Simulation summary

When a free-standing (101) slab of polar orthorhombic (Pca21) ZrO₂ with 8 cation layers (bulk P along [001], H₂O surface density of 4 per 37 Å² on each of the two faces) is calculated with PBEsol on r2SCAN+rVV10 geometries (remark: not checked against measurements), the energy of the crystal that it was cut from relative to the bulk monoclinic (P21/c) phase is 52.3 meV per cation. When a freestanding Hf₀.₅Zr₀.₅O₂ membrane with (001) faces and 6 cation layers, derived from the tetragonal P42/nmc polymorph (alternating Hf/Zr planes, 2 F substituting for each of 1 O per 26 Å² per side, indexed to a 3.6 × 3.6 × 5.2 Å cell) is calculated with r2SCAN+rVV10 (remark: not checked against measurements), the energy of the crystal that it was cut from relative to the bulk monoclinic (P21/c) phase is 94.5 meV per cation. We ran PBEsol on r2SCAN+rVV10 geometries on a freestanding HfO₂ membrane with (100) faces and 8 cation layers, derived from the tetragonal P42/nmc polymorph (indexed in a 3.6 × 3.6 × 5.2 Å basis, double-sided H₂O adsorption, 4 per side per 37 Å² cell) (remark: not checked against measurements) and found that its energy of the crystal that it was cut from relative to the bulk monoclinic (P21/c) phase is 134.8 meV per cation.